Computed values

We ran DFT (PBE) on GeScBiSe2Te2 (Pmm2) (remark: doubtful: the cell and its end members may not have kept one structure) and found that its energy of mixing ΔE_mix (reference states: GeSc2Se2Te2 and GeBi2Se2Te2, both in space group Pmm2) is 3.478 meV atom⁻¹.